Computed values

When Fe4LuB3O10 (space group Cm, monoclinic) is calculated with PBE+U, the length of lattice vector a is 7.653 Å, the unit-cell parameter b is 15.26 Å, the lattice constant c is 3.348 Å and the cell angle beta (conventional cell) is 100.8 deg.
We ran DFT (PBE) on MoSi7C8 (space group R3m, rhombohedral) (at p = 2 GPa) and found that its length of lattice vector a is 3.092 Å, its lattice constant c is 62.07 Å, its mass per unit volume is 3.768 g/cm3, its mean nearest-neighbour (NN) spacing is 1.897 Å, its shortest Si–X distance (X in the first shell) is 1.886 Å and its d_max from Si to its first coordination shell is 1.910 Å.
We ran DFT (PBE) on cubic perovskite SnPbO3 and found that its length of lattice vector a is 4.129 Å, its mass per unit volume is 8.820 g/cm3 and its mean nearest-neighbour (NN) spacing is 2.236 Å. When SnPbO3 (phase not stated) is measured, the density is 8.1 g/cm³.
We ran PBE+D3(BJ) on Sn3S5Se (space group P3m1, trigonal) (-1.5% equibiaxial strain in (0001)) and found that its length of lattice vector a is 3.641 Å, its lattice constant c is 17.74 Å, its mass per unit volume is 4.856 g/cm3, its mean nearest-neighbour (NN) spacing is 2.587 Å, its shortest S–X distance (X in the first shell) is 2.574 Å and its d_max from S to its first coordination shell is 2.579 Å.